First-principles data

According to DFT-HSE06, Hg3Cd5S7Se [P3m1] has an effective mass of electrons of 0.12 mₑ.
At the DFT-r2SCAN level, Al$_{6}$P$_{3}$AsSb$_{2}$ [P3m1] shows an effective mass of electrons of 0.36 mₑ.
According to DFT-HSE06, KO (potassium peroxide) [Cmce] (uniaxially strained by +1.5% along [100], zero transverse strain) has an effective mass of electrons of 1.11 mₑ.
According to N12, SnTeS$_{4}$ [P2/m] has an effective mass of electrons of 0.51 mₑ.
At the DFT-r2SCAN level, 21R-silicon carbide (sheared by +4.5% between the [1$\bar{1}$00] and [0001] axes) shows an effective mass of electrons of 0.46 mₑ. Experiment gives unstrained SiC (phase not stated) an electron mass of 0.6 m_e.
According to DFT-PBEsol, SrAu$_{2}$GeS$_{4}$ [I222] has an effective mass of electrons of 0.30 mₑ.
According to DFT-r2SCAN, NaAgI6 [P-1] has an effective mass of electrons of 1.20 mₑ.
At the DFT (LDA) level, N (nitrogen) [Immm] shows an effective mass of electrons of 1.97 mₑ.
At the GLLB-SC level, Sr$_{2}$SnS$_{3}$ [C2/c] shows an effective mass of electrons of 0.41 mₑ.
According to WC, CdCr$_{2}$GeO$_{6}$ [R3] has an effective mass of electrons of 1.41 mₑ.
At the LDA (VWN) level, SiSe$_{2}$ (silicon diselenide) [P$\bar{3}$m1] (ε$_{biax}$ = +0.75% in the (0001) plane) shows an effective mass of electrons of 0.31 mₑ.
At the DFT (LDA) level, BaSrCdP$_{2}$ [Cmc2$_{1}$] shows an effective mass of electrons of 0.32 mₑ.
At the optPBE-vdW level, indium gallium aluminum phosphide (InGaAl6P8) [Cm, #8] (remark: doubtful) shows an effective mass of electrons of 0.43 mₑ.
At the rev-vdW-DF2 level, CaAt$_{2}$ (calcium astatide) [P$\bar{3}$m1] shows an effective mass of electrons of 0.19 mₑ.
According to DFT-PBEsol, AgAlGeS$_{4}$ [I$\bar{4}$] (under uniaxial strain of +1% in the [001] direction) has an effective mass of electrons of 0.34 mₑ.
At the DFT-PBEsol level, NaInS$_{2}$ [I$\bar{4}$2d] shows an effective mass of electrons of 0.27 mₑ.